Simulation summary

compound	symmetry	theory	bulk modulus [GPa]
orthorhombic Ag2 Ga9 Y3	Immm, orthorhombic	r2SCAN	83